Task: estimate the DFT (r2SCAN) result for BaSrZn2Sn2 (P-3m1, trigonal).
Answer: shear modulus 31.3 GPa, Young's modulus 75.0 GPa, Poisson ratio 0.20, density 5.49 g/cm³, hydrostatic bulk modulus 39.6 GPa and universal anisotropy index 0.49

Task: estimate the hybrid DFT (HSE06) result for ZnSnVF6 (P-31c, trigonal).
Answer: calculated band gap 2.70 eV

Q: What does hybrid DFT (HSE06) give for ZnSb2F8 (C2/m, monoclinic)?
A: The calculated least direct gap is 5.85 eV, the calculated band gap with spin-orbit coupling is 5.73 eV and the calculated least direct gap with spin-orbit coupling is 5.81 eV.

Q: What does DFT (r2SCAN) give for Ca2MnPt7P3 (I-4m2, tetragonal)?
A: The nearest neighbours (Pt–P) is 2.28 Å, the nearest neighbours (Mn–Pt) is 2.81 Å, the nearest neighbours (Pt–Pt) is 2.81 Å and the nearest neighbours (Ca–P) is 3.03 Å.

Q: What does DFT (r2SCAN) give for CoMn2S4 (Fd-3m, cubic)?
A: The field gradient Vzz (Co) is 0.00 ×10²¹ V/m², the field gradient Vzz (Mn) is 0.19 ×10²¹ V/m², the field gradient's asymmetry (Mn) is 0.00, the quadrupole coupling size (Mn) is 1.52 MHz, the highest NQR line (Mn) is 0.455 MHz and the field gradient Vzz (S) is 0.23 ×10²¹ V/m².

Q: What does DFT (r2SCAN) give for MgIrAs (Pnma)?
A: The quadrupole coupling size (As) is 44.0 MHz and the highest NQR line (As) is 24.8 MHz.

Task: estimate the r2SCAN+rVV10 result for Tl3Sc3HfSe8 (R-3m, rhombohedral).
Answer: nearest neighbours (Hf–Se) 2.69 Å, nearest neighbours (Sc–Se) 2.70 Å and nearest neighbours (Tl–Se) 3.24 Å

Task: estimate the r2SCAN+rVV10 result for NbO(N2H6)F5·H2O (Pnma, orthorhombic).
Answer: hole mass (along b) 4.9 m_e, hole mass (along c) 9.7 m_e and hole mass (along a) 28 m_e

Q: What does DFT (r2SCAN) give for BiZr4N2S (P-6m2)?
A: The mean Bader basin volume (Bi) is 29.4 Å³, the mean Bader basin volume (Zr) is 13.8 Å³, the mean Bader basin volume (N) is 13.1 Å³ and the mean Bader basin volume (S) is 21.7 Å³.

Task: estimate the DFT (r2SCAN) result for Zr3NiPdAuAl3 (P-6, hexagonal).
Answer: absorption of a small sphere in water (400 to 700 nm) 15 μm²/μm³ and absorption of a small sphere in water (700 to 1350 nm) 4.7 μm²/μm³

Q: What does DFT (r2SCAN) give for MnAu6Al2 (C2/m, monoclinic)?
A: The mean Bader charge (Mn) is 1.05 e, the mean Bader charge (Au) is -0.82 e and the mean Bader charge (Al) is 1.95 e.

Q: What does DFT (r2SCAN) give for Co4SnSe8 (F-43m, cubic)?
A: The mean electron effective mass is 0.30 m_e.

Task: estimate the DFT (r2SCAN) result for SrZn2InSn (I4mm, tetragonal).
Answer: electrons per atom (filled shells, Zn 3d) 10, band centre from the Fermi level (filled shells, Zn 3d) -7.63 eV, electrons per atom (filled shells, In 5s) 1.5, band centre from the Fermi level (filled shells, In 5s) -5.96 eV, electrons per atom (filled shells, In 5p) 3.1 and band centre from the Fermi level (filled shells, In 5p) -2.55 eV

Q: What does r2SCAN+rVV10 shifted to the HSE06 gap give for C24H10Cr2F4O10P2 (P-1)?
A: The refractive index at long wavelengths is 1.89, the electronic permittivity is 3.56, the refractive index at 589 nm is 1.96, the birefringence at long wavelengths is 0.184, the birefringence at 589 nm is 0.200 and the Abbe number is 16.

Q: What does DFT (r2SCAN) give for Na2MnNpS4 (P2/m, monoclinic)?
A: The nearest neighbours (Mn–S) is 2.63 Å, the nearest neighbours (Np–S) is 2.65 Å and the nearest neighbours (Na–S) is 2.86 Å.

Task: estimate the DFT (r2SCAN) result for Ba3Al (Cmcm, orthorhombic).
Answer: states at the Fermi level 0.70 per eV per atom

Q: What does DFT (r2SCAN) give for Sc8Ga2Al (Immm, orthorhombic)?
A: The states at the Fermi level per eV per atom of its element (Sc 3d) is 0.67, the states at the Fermi level per eV per atom of its element (Ga 4s) is 0.012, the states at the Fermi level per eV per atom of its element (Ga 4p) is 0.15 and the states at the Fermi level per eV per atom of its element (Al 3p) is 0.17.

Task: estimate the hybrid DFT (HSE06) result for Gd2Te3 (gadolinium(III) telluride) (Pnma, orthorhombic).
Answer: calculated least direct gap 0.47 eV

Task: estimate the DFT (r2SCAN) result for Mg2TiSnO6 (R3, rhombohedral).
Answer: electron density of states mass 3.9 m_e, effective density of conduction states at 300 K 1.9e+20 per cm³, distance to the next conduction band 0.43 eV, hole mass 4.4 m_e, hole density of states mass 13 m_e and effective density of valence states at 300 K 1.1e+21 per cm³

Task: estimate the DFT (r2SCAN) result for PtPb4 (P4/nbm, tetragonal).
Answer: permittivity at 633 nm (ε1) -15 and permittivity at 633 nm (ε2) 19

Task: estimate the DFT (r2SCAN) result for MgRh3 (I4/mmm, tetragonal).
Answer: volume 14.2 Å³/atom

Task: estimate the r2SCAN+rVV10 result for C18H10N4 (C2/c).
Answer: mean Bader charge (C) 0.23 e, mean Bader charge (H) 0.09 e and mean Bader charge (N) -1.27 e

Q: What does DFT (r2SCAN) give for SrAgGaGe2 (I-4m2, tetragonal)?
A: The states at the Fermi level is 0.18 per eV per atom.

Q: What does DFT (r2SCAN) give for SrPb2PtO6 (P21/c, monoclinic)?
A: The volume is 14.6 Å³/atom.